Computed values

Compound; System; Theory; Mean outward relaxation of the nearest neighbours around the defect [Å]; Maximum host-atom displacement [Å]
D022 niobium trialuminide; neutral vacant Nb site (Vac_Nb), cell size N_atoms = 36; r2SCAN; -0.027; 0.118